DFT (PBE) gives orthorhombic intermetallic LiCaBi (space group Pnma, No. 62) a density of 5.37 g cm⁻³, a formation energy with respect to competing phases of -99 meV atom⁻¹ and a cohesive energy per atom of 2.84 eV atom⁻¹.
DFT (r2SCAN) gives rhombohedral mercury technetium oxide HgTcO₄ (space group R3̄, No. 148) a magnetization M of 0.00 μB per atom.
DFT (r2SCAN) predicts that Fe2O(AsO4) (space group I41/amd) has a magnetization M of 0.00 μB per atom.
r2SCAN+rVV10 gives tetragonal strontium thorium fluoride Sr₂ThF₈ (space group I4/mmm, No. 139) (non-spin-polarized) a formation energy from the elements of -4.32 eV atom⁻¹.
DFT (r2SCAN) gives tetragonal intermetallic TaCo₂ (space group I4/mmm, No. 139) a magnetization M of 0.00 μB per atom.
DFT (r2SCAN) gives elpasolite K₂NaVF₆ (remark: the magnetic order is undecided) a largest site-resolved magnetic moment of 1.51 Bohr magnetons, a saturation magnetization of 0.16 T and a FM stabilisation energy against the most favourable competing order of 0.0 meV per magnetic atom.
DFT (r2SCAN) gives hexagonal lanthanum ruthenium silicide LaRu₃Si₂ (space group P6/mmm, No. 191) a bulk modulus B0 of 183 GPa.
PBEsol+DMFT at 600 K with U = 4.7 eV, paramagnetic predicts that monoclinic VCl₄ (vanadium tetrachloride) (space group P2/m, No. 10) (u: 4.7, double counting: following, kelvin: 600) has a theoretical paramagnetic-phase band gap from dynamical mean-field theory of 0.4 eV, a largest long-time local moment (z component, paramagnetic DMFT) of 1.1 Bohr magnetons and a largest DMFT instantaneous local moment m_inst along the spin quantisation axis of 1.75 Bohr magnetons.
DFT (PBE) predicts that EuTi2As2 (space group I4/mmm) has an average volume per atom of 20.6 Å³/atom.
DFT (r2SCAN) gives hexagonal Ti₃Co₃SiB₂ (space group P6̄2m, No. 189) a magnetization M of 0.00 μB per atom.
DFT (r2SCAN) gives hexagonal calcium europium arsenide CaEuAs₂ (space group P6̄m2, No. 187) an average volume per atom of 27.2 Å³/atom.
PBEsol, Reuss's bound at 300 K predicts that TaNiB (space group Pnma) has a Reuss lower bound on the bulk modulus at T = 300 K from GGA-PBEsol of 283 GPa.
hybrid DFT (HSE06) predicts that monoclinic TcO(SeO₃) (space group C2/m, No. 12) has a theoretical bandgap of 2.13 eV.
r2SCAN+rVV10 gives monoclinic lutetium yttrium chloride LuYCl₆ (space group Cc, No. 9) a density of 3.41 g cm⁻³, a formation energy with respect to competing phases of 11 meV atom⁻¹ and a cohesive energy per atom of 4.75 eV atom⁻¹.
r2SCAN+rVV10 gives Ba2SnOS3 (space group P21/m) a formation energy from the elements of -1.84 eV atom⁻¹.
DFT (PBE) gives tetragonal tantalum osmium iridium boride Ta₃Os₄IrB₂ (space group P4/mbm, No. 127) a density of 18.28 g cm⁻³, a formation energy with respect to competing phases of 70 meV atom⁻¹, a cohesive energy per atom of 8.20 eV atom⁻¹ and a density of states at the Fermi level of 0.33 per eV per atom.